Computed values

Crystal  Symmetry  Functional  Bulk modulus K [GPa]
Ti2Ni3Al  P4/mmm  r2SCAN  170
Al5N2As3  Imm2  PBEsol  103
Mg5SSe4  Immm  PET-OMAD-S (machine-learned potential)  65
Nb3Al5  Fmm2  PBEsol  129
Ga2S2Te  I41md  r2SCAN  31
PdInSn  P4_2/mmc  PBEsol  90
K2Li2SnSe4  C2/m  PET-OMat-S (machine-learned potential)  26
SrLaAuGa  F-43m  PET-OMat-S (machine-learned potential)  48
Rb2SeSO5  P1  PBEsol  16
La2RuAlO6  R-3  PBEsol  200
Hg2GaAl  C2/m  PBEsol  59
Pt2CuIn  I4/mmm  PET-OMat-S (machine-learned potential)  168
SrMg6InGa  P4mm  PBEsol  39
Ba2SrPd6Sn3  C2/m  PET-MAD-S 1.6 (machine-learned potential)  55
TaWAs2  Imm2  PET-OMAD-S (machine-learned potential)  195
BaYAgS3  Cmcm  r2SCAN  55